Computed values

Within r2SCAN, CuScOTe [P4/nmm] is found to have a harmonic average of the effective mass of holes over crystal directions of 0.430 m₀.
Within HSE06, K<sub>2</sub>HgSiTe<sub>4</sub> [I-42m] is found to have a volume per atom of 34.1 Å³/atom.
Within LDA, Ge<sub>3</sub>Si<sub>4</sub>C<sub>5</sub> [P3m1] is found to have a computed E<sub>gap</sub> of 0.00 eV.
Within HSE06, Ti2Fe2Ir2SnAl [P-4m2] (-3% uniaxial strain along [110]) is found to have a volume per atom of 13.9 Å³/atom.